formula, space group, system, method, result
Al2PSb, R3m, at 3 GPa, r2SCAN meta-GGA, atomic volume 23.8 Å^3/atom
antiperovskite Sr3SnO, Pm-3m, -, B1WC, calculated band gap Eg 0.28 eV
WAg2, Immm, -, DFT (PBEsol), ΔEf 0.78 eV per atom
SnCoGe, F-43m, -, r2SCAN meta-GGA, resistivity ρ at 300 K 20.5 μΩ-cm